| Compound | Symmetry | Case | Method | Result |
|---|---|---|---|---|
| Sr2CuO3 | Immm | - | PBEsol+DMFT | maximum PM-phase persistent d-shell moment 0.138 Bohr magnetons; max. instantaneous d moment 0.761 Bohr magnetons; QP mass enhancement 1.613 |
| Mo4WTa | #65 | biaxially strained by -3% in the (010) plane | PBEsol+DMFT | maximum PM-phase persistent d-shell moment 0.021 Bohr magnetons; max. instantaneous d moment 1.728 Bohr magnetons; QP mass enhancement 1.060 |
| TiSn3S7Te | #156 | - | PBEsol+DMFT | maximum PM-phase persistent d-shell moment 0.077 Bohr magnetons; max. instantaneous d moment 1.491 Bohr magnetons; QP mass enhancement 1.085 |
| NiPdO2 | #166 | biaxially strained by +0.5% in the (0001) plane | PBEsol+DMFT | maximum PM-phase persistent d-shell moment 1.046 Bohr magnetons; max. instantaneous d moment 1.525 Bohr magnetons; QP mass enhancement 3.089 |
| AlGa2Mn3 | #65 | +4.5% shear deformation between [010] and [001] | PBEsol+DMFT | maximum PM-phase persistent d-shell moment 2.728 Bohr magnetons; max. instantaneous d moment 3.088 Bohr magnetons |
| PdCs2S2 | #71 | - | PBEsol+DMFT | maximum PM-phase persistent d-shell moment 0.000 Bohr magnetons; max. instantaneous d moment 0.788 Bohr magnetons |
| LiCo2Ge | I4/mmm | - | PBEsol+DMFT | maximum PM-phase persistent d-shell moment 0.155 Bohr magnetons; max. instantaneous d moment 1.369 Bohr magnetons; QP mass enhancement 1.491 |
| half-Heusler CoMnTe | - | +1.5% [111] uniaxial strain | PBEsol+DMFT | maximum PM-phase persistent d-shell moment 3.710 Bohr magnetons; max. instantaneous d moment 3.826 Bohr magnetons |
| PdV | #51 | +1.5% [100] uniaxial strain | PBEsol+DMFT | maximum PM-phase persistent d-shell moment 0.837 Bohr magnetons; max. instantaneous d moment 2.135 Bohr magnetons; QP mass enhancement 1.778 |
| InTi2YC | #123 | - | PBEsol+DMFT | maximum PM-phase persistent d-shell moment 0.299 Bohr magnetons; max. instantaneous d moment 1.612 Bohr magnetons; QP mass enhancement 1.316 |
| CuGeF6 | #2 | biaxially strained by -1% in the (001) plane | PBEsol+DMFT | maximum PM-phase persistent d-shell moment 0.972 Bohr magnetons; max. instantaneous d moment 0.988 Bohr magnetons |
| Co3Al3Ta2 | #21 | - | PBEsol+DMFT | maximum PM-phase persistent d-shell moment 0.362 Bohr magnetons; max. instantaneous d moment 1.488 Bohr magnetons; QP mass enhancement 1.316 |
| Ni2LuCaAs2 | #164 | - | PBEsol+DMFT | maximum PM-phase persistent d-shell moment 0.058 Bohr magnetons; max. instantaneous d moment 0.942 Bohr magnetons; QP mass enhancement 1.245 |
| VCs2I3F | #71 | +1% [010] uniaxial strain | PBEsol+DMFT | maximum PM-phase persistent d-shell moment 2.994 Bohr magnetons; max. instantaneous d moment 3.041 Bohr magnetons |
| SnMn3Sc2 | #12 | - | PBEsol+DMFT | maximum PM-phase persistent d-shell moment 3.228 Bohr magnetons; max. instantaneous d moment 3.430 Bohr magnetons |
| Al6CuTi | #123 | - | PBEsol+DMFT | maximum PM-phase persistent d-shell moment 0.163 Bohr magnetons; max. instantaneous d moment 1.672 Bohr magnetons; QP mass enhancement 1.066 |